Simulation summary

tungsten-iridium-platinum glass (50 at.% W, 40 at.% Ir and 10 at.% Pt) | r²SCAN (remark: a learned potential made the glass) | mass per unit volume 19.94 g/cm³ | average coordination number Z 12.0 | bond length (mean) 2.802 Å | formation energy E_f 0.0373 eV atom⁻¹